Calculated properties

rutile NbO₂, under 6 GPa pressure / r²SCAN / a-axis length 4.911 angstrom / unit-cell parameter c 2.863 angstrom / ρ 6.006 g/cm³ / average nearest-neighbour interatomic distance 1.987 angstrom / d_min(Nb–first shell) 1.987 angstrom / longest center-to-vertex distance in the Nb coordination polyhedron 2.064 angstrom; vs measured: NbO2 (rutile type, P42/mnm) at ambient pressure: density = 5.9 g/cm³; NbO2 (rutile, P42/mnm) at ambient pressure: a = 4.846, c = 3.031 Å (high-temperature form)